| Compound | Space group | System | Functional | Remark | Result |
|---|---|---|---|---|---|
| SrAu2BiF8 | P-1, #2 | - | r²SCAN | - | density of states within about 0.4 eV of the Fermi energy 0.433 states/eV per atom |
| Ni2AgPb | Fm-3m, #225 | - | GGA-PBEsol | - | density of states within about 0.4 eV of the Fermi energy 0.641 states/eV per atom |
| CoPt4Ni3Si4 | Pm, #6 | (001)-plane biaxial strain: -1.5% | GGA-PBEsol | - | density of states within about 0.4 eV of the Fermi energy 0.287 states/eV per atom; energy relative to the unstrained structure 5.278 meV/atom; mean in-plane stress σ_∥ (positive = tensile) -4.469 GPa |
| CsCoBr3 | Pm-3m | - | r²SCAN | not the ground state | density of states within about 0.4 eV of the Fermi energy 0.867 states/eV per atom; spin polarization P close to the Fermi level -75.17 %; polycrystalline shear modulus in the Voigt-Reuss-Hill approximation 9.19 GPa; Young's modulus E in the Hill approximation 25.41 GPa; highest spin moment of any atom 2.543 μB; Hill-averaged Poisson ratio 0.382 |